First-principles data

Within DFT-PBEsol, monoclinic AlGaScY$_2$N$_5$ (#8) (uniaxial strain ε = +0.75% along [100]) is found to have a calculated electronic band gap of 0.9 eV. Within HSE06@PBE, a 2D slab of InBiSb$_4$Te$_9$ (-1.6% in-plane biaxial strain) (remark: doubtful) is found to have an electron affinity χ of 4.4 eV. cubic cesium lead bromide (#221) (uniaxial strain ε = -1.5% along [110]) was studied in DFT-PBEsol (remark: without LO-TO splitting), where its highest Γ-point phonon frequency equals 106 cm-1. Within revTPSS, Pb5C4Ge (R3m) is found to have a DOS within ~0.2 eV of E$_F$ of 0.186 states/eV per atom. Within GFN1-xTB (tight binding), wurtzite Si$_{0.5}$Ge$_{0.5}$ (#186) (uniaxial strain ε = -4.5% along [11$\bar{2}$0]) is found to have a volume of 23 Å³ per atom. LaSbN2Br2 (Pmm2) was studied in PET-OMat-S (machine-learned potential) (remark: doubtful: it includes the strain energy of another functional's geometry), where its ΔE$_f$ equals -0.6 eV/atom. Within PBE+U, Mg6Eu2YNi9 (P6/mmm) is found to have a calculated E$_{CBM}$ − E$_{VBM}$ over the mesh k-points only (may exceed the true E$_g$, taken as 0 if below 0.1 eV) of 0.00 eV. tetragonal HfSi$_5$N$_8$ (#82) was studied in DFT-PBE, where its volume equals 11 Å³ per atom. Within PBE+D3(BJ), HfSe2 (P-3m1) (on the lattice of HfS2) is found to have a c$_{33}$ of 126.9 GPa and a c$_{44}$ of 36.34 GPa. Within HSE06@PBE, orthorhombic BiAgO$_2$ (#26) ((001) biaxial strain, ε = -2%) is found to have a calculated direct gap E$_g$,dir of 1.593 eV. Within rev-vdW-DF2, Hf2S3Te (P3m1) is found to have a volume of 24 Å³ per atom. Within DFT-r2SCAN, GeCSi2O8 (P3) is found to have a calculated electronic band gap of 4.7 eV.